Calculated properties

| Compound | Case | Method | Remark | ΔE$_B$(O 1s, initial state) with respect to the pristine-film O average [eV] | O 1s binding energy shift in the initial-state approximation, relative to the same atom without the defect [eV] |
|---|---|---|---|---|---|
| amorphous indium-gallium oxide (1:5 In:Ga) | O atom (bonded to 3 Ga; 3.50 Å from the defect) at an O vacancy (charge +2; the missing O was bonded to 3 Ga; nearest metals Ga at 1.9 Å, Ga at 2.2 Å, Ga at 2.8 Å, Ga at 3.0 Å and Ga at 3.3 Å) | DFT (r2SCAN) | not checked against measurements; a learned potential made the glass; includes a lasting rearrangement of the glass; without the cell's charged background, about 0.2 eV higher per unit of positive charge; with the core hole its sign may differ | 0.29 | -0.02 |